Computed values

We ran WC on AuAlS$_2$ in R$\bar{3}$m, No. 166 and found that its calculated max. energy gap near E$_F$ is 1.493 eV and its calculated energy of the lowest unoccupied state relative to the highest occupied state is 1.493 eV.
We ran HSE06 on TlGeVCl$_6$ in P312, No. 149 (remark: doubtful) and found that its calculated max. energy gap near E$_F$ is 1.746 eV.
When a Cu atom occupying a Zn lattice site ($\mathrm{Cu_{Zn}}$) (site 3 of 5) in Be$_5$Zn$_5$S$_8$Te$_2$ in Cm, No. 8 (1-in-10 replacement) is calculated with HSE06, the calculated max. energy gap near E$_F$ is 1.520 eV and the calculated energy of the lowest unoccupied state relative to the highest occupied state is 0.000 eV.
When a neutral Te monovacancy ($\mathrm{V_{Te}}$) (site 4 of 9) in Sc$_2$Bi$_3$SbTe$_9$ in P1, No. 1 (calculated in a cell of 30 atoms) is calculated with HSE06+D3(BJ), the calculated max. energy gap near E$_F$ is 0.728 eV and the calculated energy of the lowest unoccupied state relative to the highest occupied state is 0.728 eV.
When a K atom occupying a Ba lattice site ($\mathrm{K_{Ba}}$) in BaI$_2$O$_6$ in C2/c, No. 15 (1-in-4 replacement) is calculated with HSE06, the calculated max. energy gap near E$_F$ is 4.735 eV and the calculated energy of the lowest unoccupied state relative to the highest occupied state is 0.000 eV.
When SrCaHf2O6 in Imm2 is calculated with CAM-B3LYP, the calculated max. energy gap near E$_F$ is 8.935 eV and the calculated energy of the lowest unoccupied state relative to the highest occupied state is 8.935 eV.
When Ga substituting for Al in LiCd2AlSe4 in I-4 (1 in 5) is calculated with vdW-DF, the calculated max. energy gap near E$_F$ is 1.843 eV and the calculated energy of the lowest unoccupied state relative to the highest occupied state is 1.843 eV.
We ran HSE06 on a La atom occupying a Sr lattice site ($\mathrm{La_{Sr}}$) in Sr$_2$VPO$_7$ in Cm, No. 8 (1-in-6 replacement) and found that its calculated max. energy gap near E$_F$ is 2.566 eV, its calculated energy of the lowest unoccupied state relative to the highest occupied state is 2.336 eV, its net spin magnetic moment per cell is 1 Bohr magnetons and its maximum atom-resolved spin moment is 0.760 Bohr magnetons.
We ran HSE06 on the neutral N self-interstitial ($\mathrm{N_{i}}$) in Sc$_3$In$_2$Al$_3$N$_8$ in P2/m, No. 10 (calculated in a cell of 32 atoms) (remark: doubtful) and found that its calculated max. energy gap near E$_F$ is 1.036 eV.
We ran ωB97X on pyrochlore lutetium stannate and found that its calculated max. energy gap near E$_F$ is 9.563 eV and its calculated energy of the lowest unoccupied state relative to the highest occupied state is 9.563 eV.
We ran r2SCAN+rVV10 on a neutral S-on-Mo antisite ($\mathrm{S_{Mo}}$) (site 1 of 4) in Mo$_4$SSe$_5$Te$_2$ in P1, No. 1 (calculated in a cell of 24 atoms) and found that its calculated max. energy gap near E$_F$ is 0.267 eV.
We ran HSE06+D3(BJ) on a neutral In vacancy (next to 1 In, 2 S and 1 Se) in In3GaSe2S2 in Cm (24-atom cell) and found that its calculated max. energy gap near E$_F$ is 1.075 eV and its calculated energy of the lowest unoccupied state relative to the highest occupied state is 0.000 eV.
We ran HSE06 on a neutral Zn-on-Mg antisite ($\mathrm{Zn_{Mg}}$) (site 1 of 2) in Mg$_3$Zn$_4$O$_7$ in C2/m, No. 12 (calculated in a cell of 28 atoms) and found that its calculated max. energy gap near E$_F$ is 3.727 eV and its calculated energy of the lowest unoccupied state relative to the highest occupied state is 3.727 eV.
When Y2ScInN4 in Pmm2 is calculated with optB88-vdW, the calculated max. energy gap near E$_F$ is 0.850 eV and the calculated energy of the lowest unoccupied state relative to the highest occupied state is 0.850 eV.
When a neutral Zn monovacancy ($\mathrm{V_{Zn}}$) (next to 1 S and 3 Se) in Cd$_5$Zn$_2$S$_6$Se in R3m, No. 160 (calculated in a cell of 42 atoms) is calculated with PBEsol (remark: doubtful: the moment doesn't fit the electron count, so bands are partly filled on this k-mesh), the calculated max. energy gap near E$_F$ is 0.760 eV and the calculated energy of the lowest unoccupied state relative to the highest occupied state is 0.000 eV.
We ran HSE06 on a P atom occupying a S lattice site ($\mathrm{P_{S}}$) in a sheet of In$_2$TeS (1-in-9 replacement) (remark: doubtful) and found that its calculated max. energy gap near E$_F$ is 0.829 eV.